Simulation summary

compound, space group, functional, result
3R-NbS2, R3m, r2SCAN+rVV10, energy of exfoliation 22.3 meV/Å^2
ScGeSe3, Cmc21, r2SCAN+D4, energy of exfoliation 15.2 meV/Å^2; E_exf (no vdW term) 3.7 meV/Å^2